First-principles data

Formula & Case & Method & Remark & Result \\
\hline
clean molybdenum (110) surface & reaction [O]* + Ru(tmm)(CO)3 → [O]Ru(tmm)(CO)2* + CO (Ru(tmm)(CO)3 = tricarbonyl(trimethylenemethane)ruthenium) at a full inhibitor layer of acetic acid (bound by AcOH → C2H3O* + O* + ½ H2; 3.9 per nm²), less one molecule per cell,, 1.54 nm² surface unit cell & rev-vdW-DF2//r²SCAN+rVV10 & not checked against measurements & reaction energy with the products still adsorbed, referenced to the separated reactants -0.78 eV; ΔE, separated reactants → separated products 0.81 eV \\
clean ruthenium (0001) surface & reaction Ru(tmm)(CO)3 → Ru(tmm)(CO)2* + CO* (Ru(tmm)(CO)3 = tricarbonyl(trimethylenemethane)ruthenium) at a full inhibitor layer of benzaldehyde (bound by benzaldehyde → C7H5O* + ½ H2; 2.5 per nm²), 1.57 nm² surface unit cell & r²SCAN+rVV10 & not checked against measurements; a spectator ligand has slipped on or left its metal; other bonds change too; the inhibitors move aside, over an unknown barrier & reaction energy with the products still adsorbed, referenced to the separated reactants 0.31 eV \\
methylated amorphous SiO2 (a model of SiOCH), with 2.8 Si-CH3 and 1.4 OH per nm² & reaction O-H* + SiH2I2 → O-SiH2I* + HI, 1.45 nm² cell & HSE06-D3(BJ)//r²SCAN+rVV10 & not checked against measurements; one patch of a glass that a learned potential made; the slab may have a lower form & reaction energy with the products still adsorbed, referenced to the separated reactants -0.85 eV; ΔE, separated reactants → separated products -0.60 eV; desorption energy of the gaseous by-product 0.25 eV \\